DFT results

## K4AuI2Cl (P2/m)
DFT (PBEsol) results
relative energy E_rel (reference: P-1 ordering): -6.750 meV/atom